r2SCAN gives Ti2SiGe in C2/m, No. 12 a mean density of states in a window of roughly ±0.2 eV centred on E_F of 0.486 states/eV per atom and an average electron speed at the Fermi level of 3.687 10⁵ m/s.